{"formula": "LuZr3S6", "sg": "C2/m", "xc": "r2SCAN meta-GGA", "calculated Eg [eV]": 0.00}
{"formula": "CaZr3As4", "sg": "Pm-3m", "xc": "r2SCAN meta-GGA", "electrical resistivity due to phonon scattering at room temperature in the direction of highest conductivity, calculated with r²SCAN [uOhm cm]": 35.35, "resistivity anisotropy ρ_max/ρ_min (r2SCAN)": 1, "phonon-limited resistivity at 77 K from the Ziman formula (r2SCAN) [uOhm cm]": 6.28, "r2SCAN phonon-limited TCR at room temperature [% per K]": 0.35, "Drude relaxation time at room temperature [fs]": 6.5, "Drude plasma frequency calculated with r2SCAN [eV]": 4.62}
{"formula": "LiIn2P2", "sg": "R-3m", "case": "gap: own, wavelength: 589, thickness: 500", "xc": "r²SCAN with independent particles and r²SCAN's gap, where absorption reaches 1 per μm", "photon energy at which the absorption coefficient reaches 1 μm⁻¹ [eV]": 1.20}
{"formula": "Cs2SbO2(AsO4)", "sg": "P21/m", "xc": "r2SCAN meta-GGA", "average volume per atom [Å³/atom]": 19.3}
{"formula": "SnMoO4", "sg": "Cc", "xc": "HSE06 hybrid DFT", "calculated minimum vertical gap between the valence and conduction bands [eV]": 1.77}
{"formula": "SbAsBr6", "sg": "R3", "xc": "r²SCAN+D3", "ΔHf [eV per atom]": -0.55}
{"formula": "thallium(I) oxide", "sg": "P63/mmc", "xc": "DD-r²SCANH with spin-orbit coupling", "calculated Eg [eV]": 0.66}
{"formula": "GeICl", "sg": "Pnma", "xc": "r2SCAN meta-GGA", "high-frequency dielectric constant": 5.54}